DFT results

Q: What does WC give for trigonal C2 N3 Nb2 W3 (No. 156)?
A: The electronic density of states near the Fermi level (within about 0.4 eV) is 0.286 states/eV per atom.

Task: estimate the PBE result for CsCl-type FeCo.
Answer: magnetic moment 2.3 μB/atom
Experiment gives it a saturation moment per atom of 2.4 μB (nearly complete atomic order).

Task: estimate the RPBE result for Sb substituting for Se (site 3 of 5) in CdZn4Se5 (R3m) (20% Sb).
Answer: computed E_gap (HOMO-LUMO) 0.000 eV

Task: estimate the PBE result for monoclinic Al1 As3 Ga2 (No. 8).
Answer: lattice parameter a 7.047 Å, lattice parameter b 12.21 Å and c 4.071 Å

Q: What does r2SCAN+rVV10 give for Sb_Mo (next to 6 Te) in trigonal ordered MoS0.5Se0.5Te (No. 156) (1 in 8)?
A: The c is 14.09 Å, the mean distance between the dopant and its 6 nearest neighbours is 2.921 Å and the relative change in volume per atom is 4.434 %.

Q: What does PBE give for Ge_Sb in trigonal ordered InP0.5Sb0.5 (No. 156) (1 in 9) (remark: doubtful)?
A: The energy of substitution is 0.5 eV.

Task: estimate the PET-OMAD-S (machine-learned potential) result for V_C[0] (next to 1 Hf and 3 Si) in trigonal C2 Hf1 Si1 (No. 156) (32-atom cell, from the pure elements).
Answer: formation energy 1.0 eV

Q: What does vdW-DF-C09 give for a slab model of the (0001) surface of Hf1 Sn2 (about 13 Å thick, with Pb for the outermost Sn)?
A: The work function is 3.9 eV.

Q: What does PBE give for the (11-20) surface of NbMoN2 (P3m1) (5.8 Å film)?
A: The surface energy per unit area is 2.4 J/m^2.

Task: estimate the WC result for monoclinic Ge2 Ni1 Pd3 Pt2 Si1 (No. 6) (remark: doubtful: it includes the strain energy of another functional's geometry).
Answer: formation energy -0.5 eV atom⁻¹

Task: estimate the r2SCAN result for tetragonal Ge2 La1 Ni2 (No. 139).
Answer: atomic volume 17 Å³ per atom

Task: estimate the r2SCAN+D4 result for the α-cristobalite SiO2(001) surface (7.0 Å film).
Answer: electron affinity 4.2 eV
Experimentally, SiO2 (amorphous) has an electron affinity of 0.9 eV (300 K, approximate).

Task: estimate the PBEsol result for Ta2W2Ge3Si5 (Pm).
Answer: electronic density of states near the Fermi level (within about 0.4 eV) 0.257 states/eV per atom

Task: estimate the PBE result for the (110) surface of zinc-blende MgSe (F-43m) (6.3 Å film).
Answer: surface energy per unit area 0.5 J/m^2

Task: estimate the PET-MAD-S 1.6 (machine-learned potential) result for the zircon-type HfSiO4(110) surface (4.7 Å film).
Answer: surface energy per unit area 1.5 J/m^2

Q: What does PBE give for Pt_Ni in C15 HfNi2 (1 in 16)?
A: The electronic density of states near the Fermi level (within about 0.4 eV) is 0.760 states/eV per atom.